First-principles data

crystal	system	method	remark	distance from Mo to its nearest neighbor [angstrom]
molybdenum interstitial in amorphous Sc2O3	charge +2, mean over cells' lowest sites	r²SCAN	this method missed its lab check; a learned potential made the glass; charge or spin leaves the guest in some cells	2.08